α-cristobalite SiO2(101) with a single-silanol density of 4.9 nm⁻², band of the Hf-N stretch of N bonded to two C and Hf (mixed with the skeletal bend at N bonded to two C and Hf; rock of CH3 bonded to N; 2 modes per cell) at the reacting site after the step Ge-O-H* + Hf(NMe2)4 → Ge-O-Hf(NMe2)3* + HNMe2 (earlier: GeCl4 binds at O-H and loses Cl as HCl, then H2O replaces the grafted group's Cl with OH, releasing HCl (three times)), 1.6 nm² cell by PBEsol (remark: not checked against measurements; the product may have lower forms; rough, from few k-points) => infrared intensity per cell, sum of the two in-plane polarizations 96 km/mol